DFT results

1. Hf4RhZn in P4/mmm: SG4 average volume per atom 18.6 Å³/atom